DFT results

IrGe2 in Fm-3m, silicon-on-germanium substitution, 1 in every 16 substituted | BLYP (remark: doubtful: it includes the strain energy of another functional's geometry) | substitution energy: -0.39 eV
V5B2P in I4/mcm | GGA-PBEsol | density of states within about 0.4 eV of the Fermi level: 0.363 states/eV per atom
Bi10Se3 in R-3m, chlorine-on-selenium substitution (3-fold site), 1 in every 12 substituted | r2SCAN+D3(BJ) | lattice constant a: 4.417 Å | lattice constant c: 75.93 Å | mean distance from the doped site to its 3 nearest neighbours: 2.972 Å | change in volume per atom: 0.402 %
body-centered cubic V, substitutional cobalt, x_Co = 12.5% | LDA | density of states within about 0.4 eV of the Fermi level: 1.260 states/eV per atom
AgCs3O in P63/mmc | HLE17 (remark: doubtful) | electron effective mass: 0.80 electron masses
CuRhV6 in Pm-3, platinum-on-rhodium substitution, 1 in every 4 substituted | r²SCAN | lattice constant a: 4.717 Å | mean distance from the doped site to its 12 nearest neighbours: 2.652 Å | change in volume per atom: 0.356 %
Al5ScN6 in P31m, neutral oxygen interstitial, 36 atoms per supercell, pure elements as reference | GGA-PBEsol | formation energy: 0.72 eV
In4GaAsSb4 in R3m, (11-20) surface, 9.0 Å film | HSEsol | theoretical band gap: 1.24 eV
Hf5Si3 in P63/mcm, Sb substituting for Hf (15-fold site), 1 in 20 | PET-OMat-S (machine-learned potential) | substitution energy: 2.38 eV
IrNi5 in C2/m, (100) surface, 15.0 Å film | GGA-PBEsol | mean distance to the nearest neighbour: 2.444 Å | distance between the film's outermost nuclei: 13.54 Å | shortest distance between two atoms: 2.409 Å
inverse Heusler Mn2CoGa in F-43m, (110) surface, 6.0 Å film | PBEsol+DMFT | largest lasting moment of a d shell in the paramagnet: 3.428 μB | largest instantaneous moment of a d shell: 3.594 μB
(11-20) SnAuPdSb surface in P3m1, 6.3 Å slab | r²SCAN | surface energy: 0.80 J/m²
(010) NbGaO4 surface in Pnc2, 4.7 Å slab | GGA-PBEsol | surface energy: 1.02 J/m²
(11-20) PuSrO4 surface in R-3m, 7.8 Å slab | GGA-PBEsol (remark: doubtful) | density of states within about 0.2 eV of the Fermi level: 0.671 states/eV per atom | spin polarisation near the Fermi level: 100 %
Ga5AlIn2P6Sb2 in Cm | PET-OMAD-S (machine-learned potential) | longitudinal speed of sound in a polycrystal: 4.824 km/s | transverse speed of sound in a polycrystal: 2.602 km/s | elastic Debye temperature: 302.1 K
(110) Cu4Au surface in I4/m, 4.1 Å slab | PET-OMat-S (machine-learned potential) | surface energy: 1.57 J/m²; vs expt.: Cu0.8Au0.2 (alloy): mean surface energy = 1.16 J/m² (1123 K)
ZnMg4Sr5 in P4/mmm | r²SCAN (remark: doubtful: it includes the strain energy of another functional's geometry) | formation energy: -0.06 eV per atom
Au3RhCa4 in R-3m | GGA-PBEsol | elastic constant C33: 99.34 GPa | elastic constant C44: 23.04 GPa | Poisson's ratio (Hill average): 0.316 | longitudinal speed of sound in a polycrystal: 3.420 km/s | transverse speed of sound in a polycrystal: 1.775 km/s | elastic Debye temperature: 211.7 K
MgRh2Zn3 in P21/m | r²SCAN | shortest distance between two atoms: 2.542 Å
MnRu3 in Pmmn, (100) surface, 8.3 Å film | TASK (remark: doubtful) | density of states within about 0.2 eV of the Fermi level: 0.753 states/eV per atom | spin polarisation near the Fermi level: 11.73 % | largest spin moment on one atom: 4.147 μB
Ag2SbBS4 in Pmn21, neutral boron vacancy, supercell of 32 atoms | HSE | theoretical widest gap near the Fermi level: 2.051 eV | theoretical gap between filled and empty levels: 0.000 eV
AlBiV2O8 in P-1 | GGA-PBEsol | theoretical band gap: 1.77 eV
Nb5Mo4 in I4/mmm, (100) surface, 14.4 Å film | HSE | theoretical band gap: 0.00 eV
(010) Sn2VBaF8 surface in P-1, 5.5 Å slab | r²SCAN | largest spin moment on one atom: 2.235 μB
AlGa2In5N8 in P3m1, neutral nitrogen vacancy (site 7 of 8), supercell of 48 atoms | r²SCAN (remark: doubtful) | net spin moment of the cell: 0.174 μB | largest spin moment on one atom: 0.012 μB
(110) TaY4N5 surface in I4, 21.1 Å slab | GGA-PBEsol | density of states within about 0.2 eV of the Fermi level: 0.311 states/eV per atom
MoV3B4 in Pm | GGA-PBEsol | bulk modulus: 300 GPa
(110) SnCuSb surface in F-43m, 9.1 Å slab | HSE | theoretical band gap: 0.00 eV
(100) La3PAs2 surface in Immm, 8.6 Å slab | BEEF-vdW | theoretical smallest direct gap: 0.422 eV
Ir2NpSi2 in P4/nmm | LDA (remark: not the ground state) | magnetic moment: 0.69 μB per atom
Sn2VTiS8 in P2/m, freestanding sheet, 2L | LDA (remark: doubtful: the cells may differ in a second way, such as a distortion that only some of them made, so their differences needn't come from the stated change) | work function: 6.18 eV
GeSe2 in Fdd2 | HSE | theoretical widest gap near the Fermi level: 2.529 eV | theoretical gap between filled and empty levels: 2.529 eV; vs expt.: GeSe2 (amorphous): optical gap = 2.2 eV (optical absorption)